Calculated properties

According to vdW-DF-cx, hexagonal Nb$_{5}$CN$_{4}$ [P-6m2] has a computed band gap of 0.00 eV.